Computed values

Formula & Space group & Functional & Result \\
\hline
YMnPd$_{6}$ & P4/mmm & r²SCAN & mean net atomic charge of Y from Bader analysis 1.74 e; mean net atomic charge of Mn from Bader analysis 0.97 e; mean net atomic charge of Pd from Bader analysis -0.45 e \\
lanthanum tantalum oxynitride (LaTaON$_{2}$) & P1 & r²SCAN & mean net atomic charge of La from Bader analysis 2.03 e; mean net atomic charge of Ta from Bader analysis 2.69 e; mean net atomic charge of O from Bader analysis -1.38 e; mean net atomic charge of N from Bader analysis -1.67 e \\
C$_{3}$H$_{5}$ClN$_{4}$O$_{4}$ & P2$_{1}$/c & r2SCAN+rVV10 & mean net atomic charge of C from Bader analysis 0.74 e; mean net atomic charge of H from Bader analysis 0.22 e; mean net atomic charge of O from Bader analysis -0.44 e; mean net atomic charge of N from Bader analysis -0.37 e; mean net atomic charge of Cl from Bader analysis -0.09 e \\
NbHSeS & R3m & r2SCAN+rVV10 & mean net atomic charge of Nb from Bader analysis 1.81 e; mean net atomic charge of H from Bader analysis -0.43 e; mean net atomic charge of Se from Bader analysis -0.59 e; mean net atomic charge of S from Bader analysis -0.80 e \\
ZrS$_{2}$Br$_{2}$ & P-1 & r2SCAN+rVV10 & mean net atomic charge of Zr from Bader analysis 2.12 e; mean net atomic charge of S from Bader analysis -0.46 e; mean net atomic charge of Br from Bader analysis -0.60 e \\
ZrPd$_{9}$Te$_{2}$ & P4/mmm & r²SCAN & mean net atomic charge of Zr from Bader analysis 1.84 e; mean net atomic charge of Pd from Bader analysis -0.26 e; mean net atomic charge of Te from Bader analysis 0.23 e \\
KNaYF$_{5}$ & C2/c & r²SCAN & mean net atomic charge of K from Bader analysis 0.91 e; mean net atomic charge of Na from Bader analysis 0.90 e; mean net atomic charge of Y from Bader analysis 2.38 e; mean net atomic charge of F from Bader analysis -0.84 e \\
ordered Ba$_{0.375}$Sr$_{0.625}$TiO$_{3}$ & P4/mmm & r²SCAN & mean net atomic charge of Ba from Bader analysis 1.56 e; mean net atomic charge of Sr from Bader analysis 1.64 e; mean net atomic charge of Ti from Bader analysis 2.33 e; mean net atomic charge of O from Bader analysis -1.31 e \\